Crystal, Symmetry, System, Method, Theoretical E_gap [eV]
monoclinic Al₂GaInP₂As₂, Cm, -, PBEsol+D3(BJ), 0.86
Ir2SbAsS2, P21, -, r2SCAN meta-GGA, 1.50
Zn2AlNO2, Cmc21, "(100) surface, 4.7 Å film", GW (G₀W₀@PBEsol), 4.51
hexagonal In₃AgAu₂Ca₃(101̄0) surface, P6̄2m, t_film = 20.5 Å, r2SCAN+SOC, 0.00
orthorhombic Al₃Cu₂, Fmmm, -, r2SCAN meta-GGA, 0.00
monoclinic Al₄GaP₂Sb₂As, C2, -, r2SCAN meta-GGA, 1.12
cubic GaAl₃Au₄Zr₄, P4̄3m, -, DD-r2SCANH, 0.96
monoclinic Bi₂Li₂SrBaTe₆, Pm, -, LAK, 1.64
monoclinic NiPdPt₂Fe₂(010) surface, Cm, t_film = 5.7 Å, HSE06 hybrid DFT, 0.00
MgHfIr2, P4/mmm, "(110) surface, 6.8 Å film", r2SCAN meta-GGA, 0.00
orthorhombic PbTe₂(010) surface, Pnnm, t_film = 11.8 Å, HSE06 hybrid DFT, 0.38
monoclinic SnAg₂MgTe₃Se, Cm, -, HSE06 hybrid DFT, 0.82